First-principles data

Crystal & Symmetry & Functional & Result \\
\hline
BaBi$_{2}$O$_{4}$ & C2/m & Boltzmann equation in r2SCAN+rVV10 & share of the lattice thermal conductivity that is tunnelling between modes at 300 K by the Boltzmann equation in r2SCAN 13.05 %; ratio of the best direction's lattice thermal conductivity to the worst's at 300 K by the Boltzmann equation in r2SCAN 5.52; lattice thermal conductivity in r2SCAN with dispersion forces at 300 K in the worst direction 0.91 W/(m K); mean width of the phonons, as a share of their frequency, in r2SCAN with dispersion forces at 300 K 3.6 %; mean lattice thermal conductivity at 300 K by the Boltzmann equation in r2SCAN 2.43 W/(m K) \\
AgTaWO$_{6}$ & R3 & Boltzmann equation in r2SCAN & share of the lattice thermal conductivity that is tunnelling between modes at 300 K by the Boltzmann equation in r2SCAN 11.16 %; ratio of the best direction's lattice thermal conductivity to the worst's at 300 K by the Boltzmann equation in r2SCAN 1.01; lattice thermal conductivity in r2SCAN at 300 K in the worst direction 4.60 W/(m K); mean width of the phonons, as a share of their frequency, at 300 K by the Boltzmann equation in r2SCAN 2.95 %; mean lattice thermal conductivity at 300 K by the Boltzmann equation in r2SCAN 4.64 W/(m K) \\